| Formula | Space group | Theory | Result |
|---|---|---|---|
| LaMg4Ga2 | Cmmm | DFT-r2SCAN | average Bader charge of La 1.39 e; average Bader charge of Mg 0.87 e; average Bader charge of Ga -2.38 e |
| TiVCP | P-3m1 | DFT-r2SCAN | average Bader charge of Ti 1.61 e; average Bader charge of V 1.41 e; average Bader charge of C -1.84 e; average Bader charge of P -1.18 e |
| GdH3 | P-3c1 | DFT-r2SCAN | average Bader charge of Gd 1.87 e; average Bader charge of H -0.62 e |
| tetragonal GdNi$_{2}$Si$_{2}$ | I4/mmm | DFT-r2SCAN | average Bader charge of Gd 1.59 e; average Bader charge of Ni -0.58 e; average Bader charge of Si -0.22 e |
| cubic CrMnRuGe | F-43m | DFT-r2SCAN | average Bader charge of Cr 0.59 e; average Bader charge of Mn 0.53 e; average Bader charge of Ru -0.84 e; average Bader charge of Ge -0.28 e |
| C3H5F5N2O2V2 | P21 | r2SCAN+rVV10 | average Bader charge of V 2.21 e; average Bader charge of C 0.65 e; average Bader charge of O -0.83 e; average Bader charge of N -1.35 e; average Bader charge of H 0.33 e; average Bader charge of F -0.74 e |
| K2CaCdAs2 | P-4m2 | r2SCAN+rVV10 | average Bader charge of K 0.76 e; average Bader charge of Ca 1.35 e; average Bader charge of Cd 0.22 e; average Bader charge of As -1.54 e |
| CaNiRuP2 | I-4m2 | DFT-r2SCAN | average Bader charge of Ca 1.38 e; average Bader charge of Ni 0.08 e; average Bader charge of Ru -0.23 e; average Bader charge of P -0.62 e |
| cubic ScMgPtGa | F-43m | DFT-r2SCAN | average Bader charge of Sc 1.55 e; average Bader charge of Mg 1.60 e; average Bader charge of Pt -2.26 e; average Bader charge of Ga -0.89 e |
| triclinic La$_{2}$Ru$_{2}$Ga$_{3}$ | P-1 | DFT-r2SCAN | average Bader charge of La 1.32 e; average Bader charge of Ru -1.05 e; average Bader charge of Ga -0.18 e |
| CaTiIr2Ge | I-4m2 | DFT-r2SCAN | average Bader charge of Ca 1.42 e; average Bader charge of Ti 1.46 e; average Bader charge of Ir -1.51 e; average Bader charge of Ge 0.15 e |
| MnAsS | P21/c | DFT-r2SCAN | average Bader charge of Mn 1.10 e; average Bader charge of As -0.20 e; average Bader charge of S -0.90 e |
| tetragonal BaVP | P4/nmm | r2SCAN+rVV10 | average Bader charge of Ba 0.89 e; average Bader charge of V 0.92 e; average Bader charge of P -1.81 e |
| MgMn5I12 | C2/m | r2SCAN+U+rVV10 | average Bader charge of Mg 1.68 e; average Bader charge of Mn 1.22 e; average Bader charge of I -0.65 e |
| Hf4TaC5 | R-3m | DFT-r2SCAN | average Bader charge of Hf 2.06 e; average Bader charge of Ta 2.05 e; average Bader charge of C -2.06 e |
| orthorhombic Mg$_{4}$PtGa$_{3}$ | Pmm2 | DFT-r2SCAN | average Bader charge of Mg 1.55 e; average Bader charge of Pt -2.36 e; average Bader charge of Ga -1.28 e |
| cubic ZrNiPdZn | F-43m | DFT-r2SCAN | average Bader charge of Zr 1.66 e; average Bader charge of Ni -0.67 e; average Bader charge of Pd -1.07 e; average Bader charge of Zn 0.08 e |
| orthorhombic HfNiAl$_{4}$ | Cmcm | DFT-r2SCAN | average Bader charge of Hf 1.27 e; average Bader charge of Ni -3.87 e; average Bader charge of Al 0.65 e |
| orthorhombic CsHgAuSe$_{2}$ | Cmme | r2SCAN+rVV10 | average Bader charge of Cs 0.82 e; average Bader charge of Hg 0.38 e; average Bader charge of Au -0.08 e; average Bader charge of Se -0.56 e |
| CaLa2Pt | R3m | DFT-r2SCAN | average Bader charge of Ca 0.44 e; average Bader charge of La 0.77 e; average Bader charge of Pt -1.98 e |
| tetragonal La$_{2}$NiPt$_{4}$Si$_{3}$ | P-4m2 | DFT-r2SCAN | average Bader charge of La 1.66 e; average Bader charge of Ni 0.07 e; average Bader charge of Pt -1.39 e; average Bader charge of Si 0.73 e |
| monoclinic KNaZnH$_{4}$ | P2$_{1}$/m | DFT-r2SCAN | average Bader charge of K 0.82 e; average Bader charge of Na 0.86 e; average Bader charge of Zn 0.54 e; average Bader charge of H -0.56 e |
| LiPbNpO5 | C2/c | DFT-r2SCAN | average Bader charge of Li 0.91 e; average Bader charge of Pb 1.49 e; average Bader charge of Np 2.93 e; average Bader charge of O -1.06 e |
| orthorhombic VNiRuRh | Pmmm | DFT-r2SCAN | average Bader charge of V 1.22 e; average Bader charge of Ni -0.17 e; average Bader charge of Ru -0.42 e; average Bader charge of Rh -0.63 e |